When Na2Cr2SnS6 [C2/m] is calculated with r2SCAN + spin-orbit coupling, the Cr orbital moment for magnetization along [1 0 0.11] is -0.017 Bohr magnetons and the Cr orbital moment for magnetization along [0.19 0 1] is -0.017 Bohr magnetons.

When Fe3NiAs8 [P2/m] is calculated with r2SCAN + spin-orbit coupling, the Ni orbital moment for magnetization along [−0.30 0 1] is 0.002 Bohr magnetons.

When the 197Au Mössbauer spectrum of Y3Mg3Rh2Au [P-62m] is calculated with r2SCAN, the quadrupolar splitting for Au is 1.43 mm/s, the gold electric field gradient (V_zz) is 13.5 ×10²¹ V/m² and the electric field gradient asymmetry η at the gold nucleus is 0.00.

When PuPt2 [Fd-3m] is calculated with r2SCAN, the platinum electric field gradient (V_zz) is -23.9 ×10²¹ V/m² and the electric field gradient asymmetry η at the platinum nucleus is 0.08.

When CaYNiS3 [Cmcm] is calculated with r2SCAN + spin-orbit coupling, the orbital magnetic moment of yttrium with spins along c is -0.001 Bohr magnetons, the m_L(Y) with spins along the a direction is -0.002 Bohr magnetons and the m_L(Ni) with spins along the a direction is 0.096 Bohr magnetons.

When K2Ce2InS6 [C2/m] is calculated with HSE06, the calculated band gap is 1.5 eV.

We ran r2SCAN on the 193Ir Mössbauer spectrum of Mg2CoIrP2 [Ibam] and found that its quadrupolar splitting for Ir is -0.29 mm/s, its iridium electric field gradient (V_zz) is -1.66 ×10²¹ V/m² and its electric field gradient asymmetry η at the iridium nucleus is 0.93.

When Nb3WMn8 [P3m1] is calculated with r2SCAN, the energy above the convex hull is 31 meV atom⁻¹.

We ran r2SCAN+rVV10 and r2SCAN on Ca4As2Te [Fd-3m] and found that its m* (hole polaron) is 4.7 m_0.

When K2NaNiF6 [I4/mmm] is calculated with r2SCAN+U, the NN Ni–F separation is 1.81 Å, the NN Na–F separation is 2.20 Å and the NN K–F separation is 2.85 Å.

We ran r2SCAN+rVV10 on CsNa2Au3Sb2 [R-3m] and found that its gold electric field gradient (V_zz) is -33.5 ×10²¹ V/m², its electric field gradient asymmetry η at the gold nucleus is 0.12, its Au quadrupolar coupling magnitude is 443 MHz and its highest nuclear quadrupole resonance frequency of gold is 222 MHz.

We ran r2SCAN on AgAuF7 [Pnma] and found that its gold electric field gradient (V_zz) is -5.58 ×10²¹ V/m², its electric field gradient asymmetry η at the gold nucleus is 0.40, its Au quadrupolar coupling magnitude is 73.8 MHz and its highest nuclear quadrupole resonance frequency of gold is 37.9 MHz.

When Zr5Ir3 [P63/mcm] is calculated with r2SCAN, the iridium electric field gradient (V_zz) is 2.14 ×10²¹ V/m², the electric field gradient asymmetry η at the iridium nucleus is 0.09, the Ir quadrupolar coupling magnitude is 42.3 MHz and the highest nuclear quadrupole resonance frequency of iridium is 21.2 MHz.

When Nb3SI3Br3Cl [P3m1] is calculated with r2SCAN+rVV10, the energy above the convex hull is 32 meV atom⁻¹.

We ran r2SCAN with HSE06 band edges on a substitutional Cl impurity at the O site in Mg3Nb2O8 [Cmce] (site 8f at 0 0.0 0.24, in the growth that favours it most) (remark: further charges may be stable) and found that its energy of defect formation with the Fermi level at the gap centre is -0.25 eV.

We ran r2SCAN with HSE06 band edges on a substitutional F impurity at the O site in Mg4Nb2O9 [P-3c1] (site 6f at 0.29 0 0.25, in the growth that favours it most) (remark: further charges may be stable) and found that its energy of defect formation with the Fermi level at the gap centre is -0.75 eV.

We ran r2SCAN on the Ca-F pair (Ca_La–F_O) in rhombohedral LaAlO3 and found that its association energy ((Ca_La–F_O) (q = 0) formed from Ca_La (q = -1) + F_O (q = +1), energy cost of separating the pair) is 0.26 eV.

We ran r2SCAN+rVV10 on botallackite (Cu2(OH)3Cl) (at 300 K) and found that its percent 4-phonon contribution to τ⁻¹ of heat-carrying phonons is 9 and its percentage contribution of tunneling to thermal conductivity is 5.

We ran r2SCAN + spin-orbit coupling on positive charge carriers (holes) in SnSb2Te4 [R-3m] (remark: The undoped crystal's own electrons and holes change the coefficient by 10 μV/K or more up to 10¹⁸ per cm³ at 300 K, up to 10¹⁹ at 600 K and up to 10²⁰ at 900 K, and the second set's often at heavier doping and lower temperature too. Those values hang on the gap, and on giving electrons and holes the same relaxation time. r2SCAN usually makes a gap too narrow. HSE06 gives these bands a gap of 0.12 eV) and found that its Seebeck coefficient S at T = 900 K and doping concentration 1e+18 cm⁻³ is 84 μV/K, its Seebeck coefficient S at T = 900 K and doping concentration 1e+19 cm⁻³ is 126 μV/K, its Seebeck coefficient S at T = 900 K and doping concentration 1e+20 cm⁻³ is 222 μV/K and its Seebeck coefficient S at T = 900 K and doping concentration 1e+21 cm⁻³ is 99 μV/K.

When IrH2Br6 [C2/c] is calculated with r2SCAN+rVV10, the magnitude of m_s(Ir) with SOC is 0.16 Bohr magnetons.

We ran r2SCAN on RbNaOsO4 [I-4] and found that its osmium electric field gradient (V_zz) is 24.4 ×10²¹ V/m², its electric field gradient asymmetry η at the osmium nucleus is 0.00, its Os quadrupolar coupling magnitude is 508 MHz and its highest nuclear quadrupole resonance frequency of osmium is 254 MHz.

We ran r2SCAN on the 197Au Mössbauer spectrum of BaAu2ZnGa [I-4m2] and found that its quadrupolar splitting for Au is 1.11 mm/s, its gold electric field gradient (V_zz) is 10.4 ×10²¹ V/m² and its electric field gradient asymmetry η at the gold nucleus is 0.17.

We ran r2SCAN with HSE06 band edges on a PtIn2/boron arsenide (001) Schottky junction (remark: this method failed its lab check) and found that its n-SBH is 1.02 eV and its p-SBH is 0.74 eV.

When Ca3Pt2Ge3 [Cmcm] is calculated with r2SCAN, the platinum electric field gradient (V_zz) is 19.5 ×10²¹ V/m² and the electric field gradient asymmetry η at the platinum nucleus is 0.27.

When LaNi2Pd3 [P6/mmm] is calculated with r2SCAN + spin-orbit coupling, the orbital magnetic moment of lanthanum with spins along c is -0.011 Bohr magnetons, the orbital magnetic moment of palladium with spins along c is 0.014 Bohr magnetons and the m_L(Pd) with spins along the a direction is 0.015 Bohr magnetons.

When Gd7RuI12 [R-3] is calculated with r2SCAN+rVV10 shifted to the HSE06 gap, the direct absorption edge (α = 10 μm⁻¹) is 0.91 eV.

We ran HSE06 + spin-orbit coupling on positive charge carriers (holes) in SrY2S4 [Cmcm] and found that its max. power factor/τ (T = 600 K) is 16 ×10¹⁰ W/(m K² s) and its max. power factor/τ (T = 900 K) is 29 ×10¹⁰ W/(m K² s).

We ran HSE06 + spin-orbit coupling on positive charge carriers (holes) in Cs2TeOF4 [Cmcm] (remark: The holes are so heavy that they may hop rather than move in bands, which the calculation assumes) and found that its max. power factor/τ (T = 300 K) is 6.0 ×10¹⁰ W/(m K² s), its max. power factor/τ (T = 600 K) is 5.3 ×10¹⁰ W/(m K² s) and its max. power factor/τ (T = 900 K) is 5.3 ×10¹⁰ W/(m K² s).

We ran r2SCAN on the 197Au Mössbauer spectrum of CuAuSi2 [P2/m] and found that its quadrupolar splitting for Au is 4.91 mm/s, its gold electric field gradient (V_zz) is 46.2 ×10²¹ V/m² and its electric field gradient asymmetry η at the gold nucleus is 0.13.

When a substitutional Mn impurity at the Sn site in TiSn7O16 [Immm] (site 2c at 0.5 0.5 0, in the growth that favours it most) is calculated with r2SCAN with HSE06 band edges, the energy of defect formation with the Fermi level at the gap centre is 0.54 eV.

When Y3Al3Si [Imm2] is calculated with r2SCAN, the NN Al–Si separation is 2.42 Å, the shortest Al–Al bond length is 2.53 Å, the NN Y–Si separation is 3.02 Å and the NN Y–Al separation is 3.06 Å.

When Zr3Ir2Si3 [Cmcm] is calculated with r2SCAN, the iridium electric field gradient (V_zz) is -6.44 ×10²¹ V/m², the electric field gradient asymmetry η at the iridium nucleus is 0.97, the Ir quadrupolar coupling magnitude is 127 MHz and the highest nuclear quadrupole resonance frequency of iridium is 72.9 MHz.